First-principles data

compound	space group	system	method	result	expt.
Sr2Zr7O16	R-3, rhombohedral	-	Boltzmann equation in the hybrid HSE06	relative weight of the Wigner coherence term in κ_lat at 300 K (BTE with the HSE06 hybrid functional) 12.60 %; ratio of κ_L along the most conductive direction to that along the least conductive at 300 K (Boltzmann transport, HSE06) 1.18; smallest principal value of the lattice thermal conductivity tensor at 300 K (HSE06) 5.43 W/(m K); mean relative phonon linewidth at 300 K (BTE, HSE06) 2.42 %; mean phonon thermal conductivity at 300 K from Boltzmann transport with the HSE06 hybrid functional 5.75 W/(m K)	-
Sr2InF7	P2_1/c, monoclinic	-	HSE06, on the structure from r²SCAN	optical dielectric constant ε_∞ calculated with HSE06 2.26	-
rock-salt ScSe	Fm-3m, cubic	-	r²SCAN, with independent particles	k_film(365 nm) 0.47; film refractive index at 365 nm 2.24	-
rhombohedral perovskite LaGaO3	-	-	HSE	theoretical minimum vertical gap between the valence and conduction bands 5.56 eV; theoretical energy gap including spin-orbit interaction 5.42 eV	LaGaO3 (orthorhombic perovskite, Pnma): band gap 4.4 eV
Nb3Ni(321) surface	Pm-3n, cubic	spin polarisation off	r²SCAN	work function Φ 3.83 eV	-
Zn3BeS4(102) surface	I-42m, tetragonal	-	r²SCAN+rVV10	surface energy per unit area 0.72 J m⁻²	-
ZnIn2SnP4	I-4, tetragonal	temperature: 600, bands: hse06, carriers: holes, doping: 19	AMSET without the carriers' screening of phonons (r²SCAN's bands fitted to HSE06's, with spin-orbit coupling)	S (AMSET, p = 10¹⁹ cm⁻³, T = 600 K) 416 μV K⁻¹; p-type PF_max (AMSET, 600 K) 42.4 μW/(cm K²); AMSET best-axis power factor S²σ at optimal hole doping at 600 K 42.8 μW/(cm K²); p-type power factor anisotropy at 600 K (AMSET, best-axis peak over worst-axis value at the same doping) 1.0; figure of merit zT at 600 K and optimal hole doping, using an assumed value of κ_l 1.13	-
SrYScTe4	P2/m, monoclinic	-	r²SCAN	theoretical E_P at the smallest direct gap 0.02 eV	-
CaFe2O4	Pnma	-	r²SCAN+U	largest atomic magnetic moment 3.97 μ_B; magnetization 0.00 T; energy of the lowest non-ferromagnetic order relative to the ferromagnetic state -96 meV per magnetic atom	ordered moment 4 μB (for Fe, 4.2 K)
B2CS	I-42d, tetragonal	-	strained cells' stresses (r²SCAN)	longitudinal modulus used as AMSET input 519 GPa	-
DyTaN2(102) surface	Pnma, orthorhombic	-	r²SCAN	work function Φ 2.55 eV	-
MgCd3S4	P-43m	-	r²SCAN	theoretical band-gap energy 2.11 eV	-